First-principles data

1. NaCrSi2O6 [C2/c], transition: either: HSE06 fit to orders, Monte Carlo magnetic transition temperature from a fit to HSE06 energies of spin configurations 2.0 K